## tetragonal BaCdSi in P4/nmm
r²SCAN+rVV10 results
formation energy per atom: -0.41 eV atom⁻¹

## orthorhombic Al4Sc in Cmmm
r²SCAN results
formation energy per atom: -0.35 eV atom⁻¹

## orthorhombic O3SbSc in Pna21
r²SCAN results
formation energy per atom: -2.52 eV atom⁻¹

## YTh2N3 in P-3m1
r²SCAN results
formation energy per atom: -1.78 eV atom⁻¹